Calculated properties

4H-zinc monosulfide, (0001)-plane biaxial strain: -2.25%
functional: DFT (PBEsol)
lattice parameter a: 3.701 Å
c: 12.58 Å
density ρ: 4.337 g/cc
mean nearest-neighbour distance: 2.294 Å
distance from zinc to the closest atom in its first coordination shell: 2.294 Å
first-shell Zn bond distance (max.): 2.313 Å
experiment: unstrained ZnS (4H, P63mc): a = 3.806, c = 12.44 Å; unstrained ZnS (phase not stated): density = 4.1 g/cm³ (Ag-activated, small amount)

ZrTiN2O (Cc), -1% biaxial strain in the (001) plane
functional: DFT (PBE)
lattice parameter a: 8.998 Å
lattice parameter b: 5.361 Å
c: 5.776 Å
density ρ: 5.210 g/cc
mean nearest-neighbour distance: 1.955 Å
distance from oxygen to the closest atom in its first coordination shell: 1.990 Å

La2Ag2Mn3O10 (#139)
functional: PBE+U
lattice parameter a: 3.818 Å
c: 28.36 Å

Ti2SiGe (#47), under uniaxial strain of -0.8% in the [100] direction
functional: DFT (PBEsol)
lattice parameter a: 3.597 Å
lattice parameter b: 3.780 Å
c: 4.365 Å
density ρ: 5.496 g/cc
mean nearest-neighbour distance: 2.609 Å
distance from titanium to the closest atom in its first coordination shell: 2.609 Å